Calculated properties

Within DFT (r2SCAN), CsCrTe2O8 (P-3) is found to have an ab-plane hole mass of 11 mₑ.

Within r2SCAN+rVV10, CaCu2F12 (P-4m2) is found to have an ab-plane hole mass of 4.5 mₑ and a hole mass parallel to the c-axis of 4.1 mₑ.

RhPBr2 (P3m1) was studied in r2SCAN+rVV10, where its ab-plane hole mass equals 1.4 mₑ and its hole mass parallel to the c-axis equals 2.5 mₑ.

Within DFT (r2SCAN), calcium metaniobate (P-31m) is found to have an ab-plane hole mass of 3.5 mₑ and a hole mass parallel to the c-axis of 3.5 mₑ.